DFT results

Crystal	Symmetry	Theory	Result
Ca2Pd17	R-3m	r2SCAN	electric field gradient (EFG) V_zz at calcium nuclei 1.00 ×10²¹ V/m²; (V_xx − V_yy)/V_zz at the Ca site 0.00; magnitude of e²qQ/h at the Ca site 0.984 MHz; position of the highest-frequency peak in the calcium NQR spectrum 0.211 MHz
C7H3AgN2O2S	P21/c	r2SCAN+rVV10	electric field gradient (EFG) V_zz at silver nuclei 10.9 ×10²¹ V/m²; (V_xx − V_yy)/V_zz at the Ag site 0.29; electric field gradient (EFG) V_zz at sulfur nuclei 19.4 ×10²¹ V/m²; (V_xx − V_yy)/V_zz at the S site 0.50; magnitude of e²qQ/h at the S site 32.6 MHz; position of the highest-frequency peak in the sulfur NQR spectrum 16.9 MHz